DFT results

MnFe2Ni (space group No. 99)
functional: SevenNet-l3i5 (machine-learned potential)
volume per atom: 11.3 A^3/atom

orthorhombic tridymite (SiO2) (space group C2221), (110) surface, 8.8 Å film
functional: LDA
ionization energy: 7.48 eV
measured: SiO2 (amorphous): ionisation energy = 9.4 eV